Computed values

Calculations on Ni2Mn2FeF10 (P42/mnm) with a study of an altermagnet's splitting in HSE06 (with r2SCAN+U's k-mesh correction) (remark: from a coarse k-mesh) yield a HSE06 mean altermagnetic band splitting of 0.016 eV.
With a test of r2SCAN+U+rVV10's magnetic order (no splitting calculated), we obtain for Co₂TeO₃Cl₂ (P2₁/m, No. 11) a HSE06 mean altermagnetic band splitting of 0.000 eV.
With a test of r2SCAN+U's magnetic order (no splitting calculated), we obtain for TaFeO₄ (P-42₁m, No. 113) a HSE06 mean altermagnetic band splitting of 0.000 eV.
With a study of an altermagnet's splitting in HSE06 (with r2SCAN's k-mesh correction), we obtain for NbTcO4 (Pc) (remark: from a coarse k-mesh) a HSE06 mean altermagnetic band splitting of 0.114 eV.
With a test of r2SCAN+rVV10's magnetic order (no splitting calculated), we obtain for ScAgRbF₆ (I-4m2, No. 119) a HSE06 mean altermagnetic band splitting of 0.000 eV.
Calculations on MnNa₂Cl₄ (Pbam, No. 55) with a study of an altermagnet's splitting in HSE06 (with r2SCAN+U's k-mesh correction) yield a HSE06 mean altermagnetic band splitting of 0.003 eV.